First-principles data

Formula, Symmetry, Functional, Volume per atom [Å3/atom]
Pb3Nb2TiO9, P-3m1, HSE06, 12.9
Ta2AgTe4, "P3m1, #156", rev-vdW-DF2, 25.8
Sc4Ru3Pd, "Cmmm, #65", r2SCAN, 16.7
SrCu2O2, "I41/amd, #141", MACE-MPA-0 (machine-learned potential), 15.1